With r2SCAN+rVV10, we obtain for Y3Sb2S [Immm, no. 71] a states at the Fermi level of 0.29 per eV per atom.